Calculated properties

formula  space group  system  functional  result
monoclinic KSi2N3  Cc, #9  -  HSE  calculated bandgap 4.08 eV
hexagonal Lu2SnC  P6_3/mmc, #194  -  r²SCAN  D_calc 9.66 g/cm3; decomposition energy ΔEd (compound minus competing phases) -46 meV/atom; atomisation energy per atom 5.56 eV per atom; density of states at the Fermi level 0.26 per eV per atom
Hg3SnF6  P-1  -  r²SCAN+rVV10 with independent particles and HSE06's gap, at 589 nm  optical birefringence at λ = 589 nm (provided ħω is below the direct bandgap) 1.069; n at 589 nm (for ħω < direct Eg) 2.32
CsBS2  I4/mcm  -  r²SCAN  D_calc 2.57 g/cm3; decomposition energy ΔEd (compound minus competing phases) 56 meV/atom; atomisation energy per atom 4.18 eV per atom
MgPdZn  Pnma  -  r²SCAN  cell volume per atom 15.8 Å³/atom
antiferroelectric sodium cyanide  Pmmn, #59  gap: HSE06, wavelength: 589, thickness: 500  an independent-particle absorption spectrum (r²SCAN, shifted to HSE06's gap)  calculated optical absorption edge minus bandgap 0.25 eV; polarization anisotropy of the absorption onset 0.19 eV; α(589 nm) 0.00 per μm; theoretical maximum solar cell efficiency for a film 500 nm thick 0.0 %; constringence 48.1
NaLi2VO4  I-42m  -  r²SCAN+rVV10  formation energy per atom -2.50 eV per atom
orthorhombic ThIrSi2  Cmcm, #63  -  r²SCAN  electron-phonon resistivity at 300 K 23.4 μΩ cm
orthorhombic Be2SbN3  Cmc2_1, #36  -  r²SCAN  electron band mass 0.35 m₀
orthorhombic cadmium silicon phosphide (CdSiP2)  Pna2_1, #33  -  r²SCAN  cell volume per atom 21.3 Å³/atom
trigonal CaThAl4C4  P-3m1, #164  -  r²SCAN  r2SCAN resistivity of a square wire of width 8 nm at 300 K 59.5 μΩ cm
rhombohedral AlGeSe  R-3m, #166  -  HSE06+D3  magnetic moment 0.00 μ_B/atom
3R-silver chromite  -  -  r²SCAN+U  electron band mass 0.90 m₀
monoclinic NaNbO2F2  Pc, #7  -  r²SCAN  D_calc 3.88 g/cm3; decomposition energy ΔEd (compound minus competing phases) 38 meV/atom; atomisation energy per atom 5.55 eV per atom
tetragonal ScAlGe  P4/nmm, #129  -  r²SCAN  D_calc 4.47 g/cm3; atomisation energy per atom 4.38 eV per atom; density of states at the Fermi level 0.505 per eV per atom
tetragonal BaPbCl4  I4_1/amd, #141  -  r²SCAN  electronic dielectric constant 3.47; wavenumber of the lowest optical phonon at the Γ point 25 1/cm; highest optical phonon frequency for q → 0 including the nonanalytic term 201 1/cm; mean wavenumber of the polar vibrational modes 33 1/cm